With PET-MAD-S 1.6 (machine-learned potential), we obtain for Ga5InN6 (space group #123) a bulk modulus of 233 GPa.
Calculations on Au4SnBi (space group #146) (under an applied pressure of 8 GPa) with PBE yield a volume of 20 Å³ per atom.
With r2SCAN+D3(BJ), we obtain for BiGaSe2Te (space group #156) a volume of 27 Å³ per atom.
With SevenNet-0 (machine-learned potential), we obtain for AgZr2 (space group #139) (remark: without LO-TO splitting) a top optical phonon of 192 cm⁻¹.
With SCAN, we obtain for NiRu3Si8 (space group #221) a density of states within about 0.4 eV of the Fermi level of 0.416 states/eV per atom.
With HSEsol, we obtain for a two-dimensional (2D) nanosheet of KGaSSe a calculated band gap of 0.0 eV.
Calculations on ordered Sn0.2Ge0.2Si0.6 (space group #8) with PET-OMat-S (machine-learned potential) yield a lowest optical phonon at the zone centre (negative if imaginary) of 64.16 cm⁻¹.
Calculations on Ge3Si5 (space group Cm) (+1.5% uniaxial strain along [100]) with GFN1-xTB (tight binding) yield an energy relative to the unstrained cell of 1.965 meV/atom and a uniaxial stress, positive in tension of 1.835 GPa.